Computed values

Crystal  Space group  Method  Bulk modulus B [GPa]
Be₂C  Fm3̄m  PET-MAD-S 1.6 (machine-learned potential)  177